First-principles data

Zr2TiSnTe8 [P2/m], two-dimensional (2D) nanosheet, 2 layers thick by rVV10 => electronic density of states near the Fermi level (within about 0.2 eV) 0.367 states/eV per atom
Nb2Ru3Al [P4/mmm] by r²SCAN+SOC => electronic density of states near the Fermi level (within about 0.2 eV) 0.765 states/eV per atom